Calculated properties

monoclinic hafnium dioxide in P21/c, lanthanum substitutional on hafnium adjacent to a nitrogen substitutional on oxygen, charge -1, spin 1/2, on the O site with 4 Hf at a mean 2.20 Å, about C1 symmetry, nucleus: Hf with 6 O at 2.04 to 2.29 Å and 1 N at 2.22 Å, 2.22 Å from the atom with the most spin
functional: HSE06
remark: this charge is never the stable one; the isotropic part lacks core polarization
smallest-magnitude principal value of the ¹⁷⁷Hf hyperfine tensor: -9.37 MHz
principal component of A(¹⁷⁷Hf) with the second-largest magnitude: -12.6 MHz
¹⁷⁷Hf HFC principal value A_ii (greatest in magnitude): -13.4 MHz